Calculated properties

r2SCAN gives Ir3Cu in R-3m a calculated density of 19.46 g cm⁻³, a decomposition energy ΔE_d (compound minus competing phases) of 40 meV per atom, a cohesive energy of 6.25 eV atom⁻¹ and a DOS(E_F) of 0.71 per eV per atom. In the lab, CaNb2O6 (Pbcn) shows a density of 4.79 g/cm³ (fersmite, natural mineral, about 6 wt% rare-earth oxides and 2 wt% TiO2). r2SCAN gives CaNb2O6 in Pbcn a calculated density of 4.72 g cm⁻³, a decomposition energy ΔE_d (compound minus competing phases) of -34 meV per atom and a cohesive energy of 6.68 eV atom⁻¹. r2SCAN gives Pa15WN16 in Im-3m, #229 a calculated density of 13.64 g cm⁻³, a decomposition energy ΔE_d (compound minus competing phases) of 100 meV per atom, a cohesive energy of 7.24 eV atom⁻¹ and a DOS(E_F) of 0.43 per eV per atom. r2SCAN gives Cu3Te2 in P4mm, #99 a calculated density of 7.55 g cm⁻³, a decomposition energy ΔE_d (compound minus competing phases) of 39 meV per atom, a cohesive energy of 3.29 eV atom⁻¹ and a DOS(E_F) of 0.37 per eV per atom. r2SCAN+rVV10 predicts that Sb3Te2 in R-3m, #166 has a calculated density of 6.58 g cm⁻³, a decomposition energy ΔE_d (compound minus competing phases) of 37 meV per atom, a cohesive energy of 2.71 eV atom⁻¹ and a DOS(E_F) of 0.55 per eV per atom. HSE06 predicts that ZnGa8V7O24 in P-3m1, #164 has a calculated density of 5.49 g cm⁻³ and a decomposition energy ΔE_d (compound minus competing phases) of 84 meV per atom. r2SCAN gives Pt5Be4Cd in P4/mmm, #123 a calculated density of 14.99 g cm⁻³, a decomposition energy ΔE_d (compound minus competing phases) of -11 meV per atom, a cohesive energy of 5.19 eV atom⁻¹ and a DOS(E_F) of 0.15 per eV per atom. r2SCAN+rVV10 gives Mg2P2Se6 in C2/m, #12 a calculated density of 4.03 g cm⁻³, a decomposition energy ΔE_d (compound minus competing phases) of -93 meV per atom and a cohesive energy of 3.42 eV atom⁻¹. r2SCANh gives BaCuS3 in P2_1, #4 a calculated density of 4.04 g cm⁻³ and a decomposition energy ΔE_d (compound minus competing phases) of 74 meV per atom. r2SCAN predicts that Ti4NH3 in R-3m, #166 has a calculated density of 4.69 g cm⁻³, a decomposition energy ΔE_d (compound minus competing phases) of 72 meV per atom, a cohesive energy of 4.61 eV atom⁻¹ and a DOS(E_F) of 0.69 per eV per atom. r2SCAN gives NiSi15(CN2)8N16 in P1 a calculated density of 2.33 g cm⁻³, a decomposition energy ΔE_d (compound minus competing phases) of 146 meV per atom and a cohesive energy of 5.82 eV atom⁻¹. r2SCAN gives Cr3Ir in Pm-3n, #223 (NM calculation) a calculated density of 11.80 g cm⁻³, a cohesive energy of 4.25 eV atom⁻¹ and a DOS(E_F) of 1.293 per eV per atom. r2SCAN predicts that Mg4Ta2O9 in P3c1 has a calculated density of 6.20 g cm⁻³, a decomposition energy ΔE_d (compound minus competing phases) of 24 meV per atom and a cohesive energy of 6.30 eV atom⁻¹. r2SCAN predicts that Mg6SnO8 in Fm-3m, #225 has a calculated density of 4.19 g cm⁻³, a decomposition energy ΔE_d (compound minus competing phases) of 64 meV per atom and a cohesive energy of 5.11 eV atom⁻¹. r2SCAN predicts that Pr2TeO6 in P2_12_12_1, #19 has a calculated density of 6.31 g cm⁻³ and a decomposition energy ΔE_d (compound minus competing phases) of -174 meV per atom. r2SCAN predicts that HfZnAl in Cmmm, #65 has a calculated density of 8.75 g cm⁻³, a decomposition energy ΔE_d (compound minus competing phases) of 65 meV per atom, a cohesive energy of 4.18 eV atom⁻¹ and a DOS(E_F) of 0.37 per eV per atom.